Simulation summary

La₄Ni₄As₂SbP (#44); DFT (r2SCAN); mean distance from Sb to its 3 nearest neighbours: 2.547 Å
Bi₇SbSe₁₂ (#6); r²SCAN+D3(BJ); mean distance from Sb to its 3 nearest neighbours: 2.716 Å; mean distance from Bi to its 3 nearest neighbours: 2.810 Å